At the transition-state theory on optB88-vdW//r²SCAN+rVV10 (no better than guessing on published processes) level, the initial uptake of BCl3 with no inhibitor on bare Si(100), with buckled dimers (p(2×2)) versus methylated amorphous SiO2 (a model of SiOCH), with 2.8 Si-CH3 and 1.4 OH per nm² (precursor at 10 Pa) (remark: r2SCAN+rVV10 missed its lab check on sticking probabilities; first steps on ideal surfaces, not a film's selectivity; one patch of a glass that a learned potential made; the limits are for a further step that takes 1 s or no time; the slab may have a lower form; this approach missed its lab check on selectivity; uptake on bare Si may be too high) shows a lower bound on log10 of the uptake rate on bare silicon relative to SiOCH at 500 °C of 2.5, a lower bound on log10 of the uptake rate on bare silicon relative to SiOCH at 600 °C of 0.8, an upper limit of log10 selectivity (ratio of uptake rates) for bare Si over SiOCH at 500 °C of 4.2 and an upper limit of log10 selectivity (ratio of uptake rates) for bare Si over SiOCH at 600 °C of 4.1.